[DLPNO-CCSD(T)/CBS//B3LYP-D4 plus ωB97M-V/SMD solvation with no outer waters] reaction [WO2(OH)2(H2O)2] + C2H4O2 ⇌ [WO2(C2H4O2)(OH)2(H2O)] + H2O in aqueous solution, ligand, in any protonation state: acetate (remark: not checked against measurements, and ωB97M-V/SMD's mean absolute error on binding constants is 8.1 log units): log10 of the equilibrium constant at 25 °C = -1.3
[DLPNO-CCSD(T)/CBS//B3LYP-D4 plus ωB97M-V/SMD solvation with no outer waters] uptake of one C2H2O4 molecule by [As(OH)3](aq) to produce [As(C2O4)(OH)](aq) with loss of 2 H2O, ligand, in any protonation state: oxalate (remark: not checked against measurements, and ωB97M-V/SMD's mean absolute error on binding constants is 8.1 log units): log10 of the equilibrium constant at 25 °C = 1.3
[ωB97M-V/SMD//B3LYP-D4 with no outer waters] formation of [MoO2(H3SiO4)(OH)(H2O)2] from [MoO2(OH)2(H2O)] and H4SiO4 in aqueous solution, ligand, in any protonation state: silicate (remark: not checked against measurements, and ωB97M-V/SMD's mean absolute error on binding constants is 8.1 log units): log10 of the equilibrium constant at 25 °C = -0.8, standard Gibbs energy of reaction at 25 °C = 4.5 kJ/mol
[DLPNO-CCSD(T)/CBS//B3LYP-D4 plus ωB97M-V/SMD solvation with no outer waters and a literature proton hydration energy] aqueous-phase ligand substitution ([TaOCl(OH)3(H2O)]⁻ + Cl⁻ + H⁺ ⇄ [TaCl2(OH)4]⁻ + H2O) (remark: not checked against measurements, and ωB97M-V/SMD's mean absolute error on binding constants is 8.1 log units): log10 of the equilibrium constant at 25 °C = 6.2
[LC-ωPBE-D3(BJ)/SMD//B3LYP-D4 with no outer waters] the aqueous equilibrium [Zr(O2)(OH)2(H2O)2] + H2O2 ⇌ [Zr(O2)2(H2O)4], ligand, in any protonation state: peroxide (remark: not checked against measurements, and ωB97M-V/SMD's mean absolute error on binding constants is 8.1 log units): log10 of the equilibrium constant at 25 °C = -0.1
[PBE0-D3(BJ)/SMD//B3LYP-D4 with no outer waters] formation of [Ge(C2O4)(OH)2(H2O)2] from [Ge(OH)4] and C2H2O4 in aqueous solution, ligand, in any protonation state: oxalate (remark: not checked against measurements, and ωB97M-V/SMD's mean absolute error on binding constants is 8.1 log units): log10 of the equilibrium constant at 25 °C = -3.5
[LC-ωPBE-D3(BJ)/SMD//B3LYP-D4 with no outer waters] formation of [Sn(C2H3O2)(OH)5]²⁻ from [Sn(OH)6]²⁻ and C2H4O2 in aqueous solution with release of H2O, ligand, in any protonation state: acetate (remark: not checked against measurements, and ωB97M-V/SMD's mean absolute error on binding constants is 8.1 log units): log10 of the equilibrium constant at 25 °C = 5.5
[ωB97M-V/SMD//B3LYP-D4 with 12 explicit outer waters plus a DLPNO-CCSD(T) correction found without them] equilibrium in water between reactants [MoO3(OH)]⁻ + H4SiO4 and products [MoO3(H3SiO4)]⁻ + H2O, ligand, in any protonation state: silicate (remark: not checked against measurements, and ωB97M-V/SMD's mean absolute error on binding constants is 1.8 log units): log10 of the equilibrium constant at 25 °C = 2.0
[DLPNO-CCSD(T)/CBS//B3LYP-D4 plus ωB97M-V/SMD solvation with no outer waters] reaction [SnF2(OH)2(H2O)2] + HF ⇌ [SnF3(OH)(H2O)2] + H2O in aqueous solution (remark: not checked against measurements, and ωB97M-V/SMD's mean absolute error on binding constants is 8.1 log units): log10 of the equilibrium constant at 25 °C = 5.9
[PBE0-D3(BJ)/SMD//B3LYP-D4 with no outer waters] the aqueous equilibrium [TaO(C2H4NO2)(OH)2(H2O)] + C2H5NO2 ⇌ [TaO(C2H4NO2)2(OH)(H2O)] + H2O, ligand, in any protonation state: glycinate (remark: not checked against measurements, and ωB97M-V/SMD's mean absolute error on binding constants is 8.1 log units): log10 of the equilibrium constant at 25 °C = 1.7
[LC-ωPBE-D3(BJ)/SMD//B3LYP-D4 with no outer waters and a literature proton hydration energy] ligand exchange reaction [SnCl3(OH)3]²⁻ + Cl⁻ + H⁺ → [SnCl4(OH)2]²⁻ + H2O in water (remark: not checked against measurements, and ωB97M-V/SMD's mean absolute error on binding constants is 8.1 log units): log10 of the equilibrium constant at 25 °C = 12.3
[r2SCAN-D4/SMD//B3LYP-D4 with no outer waters] the aqueous equilibrium [B(OH)3] + H4SiO4 ⇌ [B(H3SiO4)(OH)2] + H2O, ligand, in any protonation state: silicate (remark: not checked against measurements, and ωB97M-V/SMD's mean absolute error on binding constants is 8.1 log units): log10 of the equilibrium constant at 25 °C = -1.6
[ωB97M-V/SMD//B3LYP-D4 with no outer waters and a literature proton hydration energy] [Hf(SO4)(OH)2(H2O)3](aq) + HSO4⁻(aq) + H⁺(aq) ⇌ [Hf(SO4)2(H2O)4](aq) + H2O, ligand, in any protonation state: sulfate (remark: not checked against measurements, and ωB97M-V/SMD's mean absolute error on binding constants is 8.1 log units): log10 of the equilibrium constant at 25 °C = 6.0, standard Gibbs energy of reaction at 25 °C = -34.3 kJ/mol
[LC-ωPBE-D3(BJ)/SMD//B3LYP-D4 with no outer waters and a literature proton hydration energy] aqueous equilibrium [Zr(OH)2(H2O)6]²⁺ + Cl⁻ + H⁺ ⇌ [ZrCl(OH)(H2O)6]²⁺ + H2O (remark: not checked against measurements, and ωB97M-V/SMD's mean absolute error on binding constants is 8.1 log units): log10 of the equilibrium constant at 25 °C = 8.0
[r2SCAN-D4/SMD//B3LYP-D4 with 12 explicit outer waters] aqueous equilibrium [Ge(OH)5]⁻ + C6H6O2 ⇌ [Ge(C6H4O2)(OH)3]⁻ + 2 H2O, ligand, in any protonation state: catecholate (remark: not checked against measurements, and ωB97M-V/SMD's mean absolute error on binding constants is 1.8 log units): log10 of the equilibrium constant at 25 °C = 6.3
[PBE0-D3(BJ)/SMD//B3LYP-D4 with 12 explicit outer waters] reaction [B(OH)3] + C2H4O2 ⇌ [B(C2H3O2)(OH)2] + H2O in aqueous solution, ligand, in any protonation state: acetate (remark: not checked against measurements, and ωB97M-V/SMD's mean absolute error on binding constants is 1.8 log units): log10 of the equilibrium constant at 25 °C = -6.7